DFT results

PBEsol gives GaAl3PSb3 [Pm] (remark: doubtful) a hole mass (harmonic mean over directions) of 0.309 m_e.